Calculated properties

[DFT-r2SCAN] Co2WGe2 [Fmmm]: calculated band gap = 0.00 eV
[HSE12] ScAl2Si2 [P-3m1]: calculated band gap = 0.00 eV
[DFT-r2SCAN] Ir2PdNi [R-3m], (11-20) surface, 8.1 Å film: calculated band gap = 0.00 eV
[DFT-r2SCAN] Co5Pd (110) surface [P4/mmm], 7.2 Å thick: calculated band gap = 0.00 eV